Computed values

[r2SCAN+rVV10//rev-vdW-DF2] BH2Cl on Ru(0001) (remark: the same calculation in rev-vdW-DF2 missed its lab check on binding energies): Gibbs adsorption energy within the harmonic approximation at 200 °C and 10 Pa = -1.76 eV, Gibbs adsorption energy within the harmonic approximation at 300 °C and 10 Pa = -1.50 eV, Gibbs adsorption energy within the harmonic approximation at 400 °C and 10 Pa = -1.24 eV
[r2SCAN-D4//ωB97X-D3(BJ)] gas-phase dissociation SnCl3(StBu) → SnCl3 + StBu (remark: not checked against measurements): ΔE_diss(0 K) = 2.68 eV
[PBEsol ΔSCF on r2SCAN+rVV10 geometries] clean Mo(110), C atom (bonded to H, 2 C and Ru; one of 4 alike) of intact adsorbed (benzene)(1,3-cyclohexadiene)ruthenium, coverage 0.89 × 10¹⁴ cm⁻² (remark: its lab check passed, but had no case like this; partly dissociated, with a bond stretched by over 18%): C 1s core-level binding energy relative to EF (calibrated against one experimental peak) = 284.61 eV
[r2SCAN with half a core hole] underdense amorphous InGaZnO4 of density 5.24 g/cm³, O atom (neighbours Zn at 1.94 Å (which has 4 O), Zn at 2.05 Å (4 O), In at 2.11 Å (4 O), In at 2.41 Å (6 O)), pristine, quenched model 4, 1 eV broadening, energies calibrated against the measured ZnO peak (remark: such values missed their lab check; a learned potential made the glass): O K-edge XANES onset energy at σ = 0.25 Mb = 531.41 eV, E_centroid (O K-edge XAS, 528–548 eV) = 538.28 eV, X-ray absorption peak energy Ep (O K edge, 1st of 2 peaks) = 536.6 eV, O K-edge XAS peak position (peak 2 of 2) = 542.9 eV
[r2SCAN+rVV10//rev-vdW-DF2] the reaction SiHI* → SiI* + H* on Si-terminated CoSi2(111) (remark: not checked against measurements): surface reaction energy ΔE, each adsorbate in its own cell = -0.40 eV
[r2SCAN+rVV10] Mg_Al–Hf_Al complex at a (11-20)-oriented 180° domain wall in wurtzite-phase AlN, armchair-type inversion boundary, defect complex of charge 0 at fractional coordinates (0.333, 0.667, 0) and (-0.667, -0.333, 0) of the nonpolar parent phase, one per 107 Å² of wall (remark: not checked against measurements): binding energy between defect and domain wall, Eb > 0 for attraction = -0.010 eV, magnitude of the defect energy difference between the two domains = 0.000 eV
[r2SCAN+rVV10] a shorted capacitor of tetragonal (P4mm) PbTiO3 (001) between Ag(001) electrodes, 17 cation planes thick, ending in PbO, fcc Ag strained to fit the film, abrupt single-domain model, planes counted from the interface that the polarization points away from (remark: not checked against measurements; the electrode is strained by up to 5.0%): polar cation–anion off-centring along the film normal in cation layer 7 = 0.28 Å, polar cation–anion off-centring along the film normal in cation layer 8 = 0.23 Å, polar cation–anion off-centring along the film normal in cation layer 9 = 0.28 Å, polar cation–anion off-centring along the film normal in cation layer 10 = 0.23 Å, polar cation–anion off-centring along the film normal in cation layer 11 = 0.28 Å, polar cation–anion off-centring along the film normal in cation layer 12 = 0.23 Å
[B2GP-PLYP-D3(BJ)//ωB97X-D3(BJ)] gas-phase dissociative electron attachment e⁻ + GeMe2(NH2) → GeMe2⁻ + NH2 (remark: not checked against measurements): thermochemical threshold Eth(0 K) = 2.05 eV